Calculated properties

| Crystal | Symmetry | System | Theory | Result |
|---|---|---|---|---|
| InSc2AlO6 | R3 | +0.5% biaxial strain in the (0001) plane | DFT (PBE) | computed direct band gap 3.744 eV |
| YIn2GaO6 (yttrium indium gallium oxide) | R3 | constrained to the BiIn2GaO6 lattice | HSE06@PBE | computed electronic band gap 3.18 eV |